Computed values

Compound  Symmetry  Case  Method  Remark  Result
Al1 Y2 Zn1  Fm-3m, No. 225  Ga-for-Zn substitution, 1-in-8 replacement  r²SCAN  -  ΔE_sub -0.52 eV
B33 HfPt  Cmcm, No. 63  neutral Hf-site vacancy, 24 atoms per supercell  r2SCAN+SOC  -  near-Fermi-level density of states (DOS, window half-width ≈ 0.4 eV) 0.533 states/eV per atom
Sr1 Y3 Zn4  P4/mmm, No. 123  neutral Y-site vacancy (site 2 of 3), 32 atoms per supercell, pure elements as reference  HSE  doubtful: it includes the strain energy of another functional's geometry  defect formation energy 2.02 eV
Y4Ag2InGa  R-3m  neutral Ga-on-Y antisite (14-fold site), 32-atom cell, from the pure elements  PET-OMAD-S (machine-learned potential)  -  defect formation energy 0.72 eV